Computed values

According to LDA, monoclinic NbW3Co2Ni2Ge4 (space group Pm) (remark: doubtful: it includes the strain energy of another functional's geometry) has an energy relative to the composition-weighted average of NbW3Ni4Ge4 and NbW3Co4Ge4 in their Pm forms of 9.019 meV/atom.